Computed values

surface reaction RuF_ad → Ru_ad + F_ad on Si/Ru(0001) (Si precoverage 15.7 atoms nm⁻²), 1.02 nm² surface supercell; optB88-vdW//rev-vdW-DF2 (remark: this method puts whole depositions too far uphill; the layer is metastable); Δ_rE for separately adsorbed species -0.07 eV
CH2CHCH2* + O* → CH2CCH2* + OH* step on the (321) surface of Mo; RPBE//rev-vdW-DF2 (remark: not checked against measurements); Δ_rE for separately adsorbed species 0.91 eV
a-SiO2 with a surface OH coverage of 4.1 per nm², reaction BuCCH → C6H10(HO)* (in which the surface's Si-O bond parts, with what it took from the surface in brackets; BuCCH = 1-hexyne), 1.45 nm² surface unit cell; ωB97M-V//r²SCAN+rVV10 (remark: not checked against measurements; one patch of a glass that a learned potential made; the slab has a lower form); energy of the adsorbed products relative to the separated reactants -0.65 eV
elementary step CH2NH2* + * → CH2* + NH2* on Rh(111); r²SCAN+rVV10//rev-vdW-DF2 (remark: not checked against measurements; the slab's lower magnetic state isn't used); Δ_rE for separately adsorbed species -0.06 eV
dissociation of adsorbed Ti(NH2)F into adsorbed Ti(NH2) and F on the N/Ti-terminated TiN(100) surface; r²SCAN+rVV10//rev-vdW-DF2 (remark: this method puts whole depositions too far uphill); Δ_rE for separately adsorbed species 1.51 eV
H2O* + F* → HF* + OH* step on the (110) surface of W; r²SCAN+rVV10//rev-vdW-DF2 (remark: not checked against measurements); Δ_rE for separately adsorbed species 0.29 eV
Co(CH2CHCH2)(CO)3* → Co(CO)3* + CH2CHCH2* on Al/Co-terminated CoAl(110); optB88-vdW//rev-vdW-DF2 (remark: this method puts whole depositions too far uphill); Δ_rE for separately adsorbed species -2.99 eV